DFT results

r²SCAN with half a core hole gives an O atom (neighbours Ga at 1.90 Å (which has 4 O), In at 2.12 Å (5 O), In at 2.30 Å (5 O), In at 2.59 Å (6 O); 3.93 Å from the defect) at an O vacancy (charge +2; the missing O was bonded to 1 In, 1 Ga and 1 Zn; nearest metals In at 2.2 Å, Ga at 2.4 Å, Zn at 2.7 Å, Zn at 2.8 Å and In at 3.2 Å) in amorphous InGaZnO4 (remark: such values missed their lab check; a learned potential made the glass) an O K-edge XANES onset shift (same atom, with defect minus without) of 0.24 eV and a centre-of-gravity shift of the O K-edge absorption spectrum with respect to the same atom in the defect-free cell of -0.77 eV.